Computed values

## strontium lead selenide SrPb₃Se₄ [Cmmm, No. 65]
PET-OMat-S (machine-learned potential) results
bulk modulus: 45 GPa

## barium copper silver nitride Ba₂CuAgN [P4/mmm, No. 123]
SevenNet-0 (machine-learned potential) results
bulk modulus: 44 GPa

## HgGaSbTe [R3m, No. 160]
GGA-PBEsol results
bulk modulus: 46 GPa

## intermetallic SrCaMgGa [F4̄3m, No. 216]
HSE results
bulk modulus: 28 GPa

## intermetallic FePd₂Cu [P4/mmm, No. 123]
optPBE-vdW results
bulk modulus: 152 GPa

## magnesium mercury telluride MgHg₂Te₃ [Imm2, No. 44]
PET-OMat-S (machine-learned potential) results
bulk modulus: 32 GPa

## K3NaMo2O8 [P-3m1]
GGA-PBEsol results
bulk modulus: 28 GPa

## nickel zinc germanide Ni₃Zn₃Ge [R3̄m, No. 166]
HSE results
bulk modulus: 135 GPa

## Rb2FeIr3As4 [C222]
GGA-PBEsol results
bulk modulus: 55 GPa

## magnesium cadmium platinum oxide MgCdPt₂O₆ [R3, No. 146]
GGA-PBEsol results
bulk modulus: 188 GPa

## ScNiAl2 [Cmcm]
GGA-PBEsol results
bulk modulus: 113 GPa

## magnesium molybdenum bromide MgMoBr₆ [R3̄, No. 148]
HSE results
bulk modulus: 23 GPa